monoclinic ordered ZnSnSb1.5As0.5 (space group No. 5); Boltzmann equation in r2SCAN+rVV10; coherence fraction κC/(κP + κC) at 300 K in vdW-corrected r2SCAN 1.00 %; ratio of maximum to minimum directional lattice thermal conductivity at 300 K from the Boltzmann transport equation with the r2SCAN functional 1.02; smallest principal value of the lattice thermal conductivity tensor at 300 K from the Boltzmann transport equation with r²SCAN 10.87 W/(m K); mean phonon Γ/ω (r2SCAN+vdW, 300 K) 1.1 %; isotropic average of the lattice thermal conductivity tensor at 300 K (Boltzmann transport, r2SCAN meta-GGA) 10.97 W/(m K)
hexagonal Ba3AgHgSb3(30-32) slab (space group No. 174); r²SCAN; surface formation energy 0.53 J/m²
rhombohedral ZnBe2N2 (space group No. 166); HSE06; net spin moment 0.00 Bohr magnetons per atom
hexagonal Laves phase Mg2Ir3Si; r²SCAN; G 71 GPa; E-modulus 189 GPa
orthorhombic Si2(CN2)N2(111) slab (space group No. 41); r²SCAN (remark: may be polar); surface formation energy 1.72 J/m²
hexagonal HfCl2 (space group No. 194); HSE06+D3; mean atomic volume 19.9 Å³ per atom
Cu3BN (space group P-3m1); r²SCAN; net spin moment 0.00 Bohr magnetons per atom
tetragonal CuHgZnGaTe4 (space group No. 82), temperature: 900, bands: hse06, carriers: holes, doping: 19; AMSET without the carriers' screening of phonons (r2SCAN's bands fitted to HSE06's, with spin-orbit coupling); p-type carrier mobility at 900 K computed with AMSET 32 cm²/(V s); μh (AMSET, 900 K, second-best axis) 32 cm²/(V s); polar optical phonon (POP) fraction of intrinsic hole scattering at 900 K 93 %; polar optical phonon scattering rate of holes in the pure crystal at 900 K 101.9 per ps; μp from AMSET at 900 K and 10¹⁹ holes/cm³ 29 cm²/(V s); AMSET-predicted p-type electrical conductivity at a carrier density of 10¹⁹ cm⁻³ and T = 900 K 46 S/cm
cubic NF3(201) slab (space group No. 203); r2SCAN+rVV10 (remark: perhaps lowered by a distortion); surface formation energy 0.02 J/m²
tetragonal AcCoC2 (space group No. 76), temperature: 600, bands: hse06, carriers: electrons, doping: 19; strained cells' stresses (r2SCAN+rVV10); longitudinal elastic constant supplied to AMSET 240 GPa
rhombohedral Tl3Er7In6O24 (space group No. 148); r²SCAN; electron Fröhlich coupling constant α 1.20; Eb of the large electron polaron 79.6 meV; electron large-polaron effective mass 0.381 m_e; mode-averaged longitudinal polar-optical phonon energy 65 meV; optical dielectric constant entering the Fröhlich polaron model 4.39; static relative permittivity εs entering the polaron model 12.7
Cs2RbBiTe3 (space group P213), temperature: 300; r2SCAN+rVV10; lattice thermal conductivity along the most conductive direction at 300 K (BTE, r2SCAN) 0.15 W/(m K); isotopically pure average lattice thermal conductivity at 300 K (r2SCAN, BTE) 0.15 W/(m K); r2SCAN BTE 4ph share of heat-carrying phonon scattering at T = 300 K 15.6 %; κ-weighted median phonon MFP (r2SCAN, BTE, 300 K) 6.2 nm; lattice contribution to the thermal conductivity along a at 300 K (Boltzmann transport, r2SCAN functional) 0.15 W/(m K); lattice thermal cond. κ_latt ∥ b (T = 300 K, r2SCAN, Boltzmann eq.) 0.15 W/(m K)
orthorhombic ZnGa2GeN4 (space group No. 31); r²SCAN; Debye velocity vD 4.69 km s⁻¹; fastest elastic wave speed in any crystal direction 8.02 km s⁻¹; minimum sound velocity over all directions 3.86 km s⁻¹; polycrystalline acoustic impedance 45.3 MRayl; Cahill–Watson–Pohl κL,min at T = 300 K 1.36 W/(m K)
monoclinic SOF2(100) slab (space group No. 4); r2SCAN+rVV10; E_vac − E_VBM 8.33 eV
D03 Cu3Sb; r²SCAN; volumetric mass density 8.84 g/cm^3; energy relative to competing phases 210 meV/atom; cohesion energy 3.35 eV atom⁻¹; Fermi-level density of states 0.26 per eV per atom
monoclinic ordered AgInSe0.5S1.5 (space group No. 5); HSE06; calculated direct gap Eg^dir 1.35 eV
orthorhombic PaOs2 (space group No. 20); r²SCAN; formation energy per atom -0.32 eV atom⁻¹
hexagonal La2RhSi3 (space group No. 191); r²SCAN; mean atomic volume 21.7 Å³ per atom
rhombohedral Cs2Au3 (space group No. 166); r2SCAN+rVV10; formation energy per atom -0.23 eV atom⁻¹
monoclinic V2O3(SeO3)2 (space group No. 14); r²SCAN; formation energy per atom -1.67 eV atom⁻¹
PtTiO4 (space group Cmmm), (100) surface; r2SCAN+U; surface formation energy 1.52 J/m²
Ti2SnO6 (space group C2/m); B3LYP; calculated energy gap 4.16 eV
NiGa2O4 (space group Imma), (110) surface; r2SCAN+U; surface formation energy 1.61 J/m²
rhombohedral V2CrMnSi (space group No. 160); r²SCAN; net spin moment 0.00 Bohr magnetons per atom